Sc2In2YN5 in R3m was studied in LDA, where its calculated smallest valence-to-conduction band gap at the same k-point equals 1.604 eV.
K2CaHfS4 in P2/m was studied in vdW-DF2 (remark: without LO-TO splitting), where its highest phonon wavenumber at q = 0 (without LO–TO splitting) equals 298 cm^-1.
Zr5VNb6 in Imm2 was studied in PBEsol, where its formation energy equals 0.1 eV per atom.
BaSrAuP in F-43m was studied in r2SCAN, where its lowest zone-center optical phonon frequency (negative if imaginary) equals 68.63 cm^-1, its direction-averaged lattice contribution to the thermal conductivity at 300 K equals 1.127 W/(m K) and its mean κ_lat of the monoisotopic crystal at T = 300 K equals 1.128 W/(m K).
Ni3Se4O2 in R3 was studied in rVV10, where its formation energy equals -0.3 eV per atom.
CuNCO in Cmcm was studied in r2SCAN+D4, where its mean atomic volume equals 13 Å³/atom.
Ba2SrAg in P4/mmm was studied in PET-MAD-S 1.6 (machine-learned potential), where its bulk modulus B equals 14 GPa.
Within r2SCAN+rVV10, ordered SnW0.5Mo0.5Se4 in P3m1 is found to have a calculated bandgap of 0.0 eV.
HfSi2S6 in P-31m was studied in PET-MAD-S 1.6+D3(BJ) (machine-learned potential), where its bulk modulus B equals 34 GPa.
Zn3IrSn8 in Pm-3m was studied in optB88-vdW, where its DOS within ~0.4 eV of EF equals 0.535 states/eV per atom.
Within r2SCAN, CuAgGaBO4 in I-4 is found to have a DOS within ~0.2 eV of EF of 0.467 states/eV per atom.
Within HSE06+BSE, AlBN2 in R3m (at 3 GPa) is found to have a refractive index at 589 nm including excitonic effects of 2.260.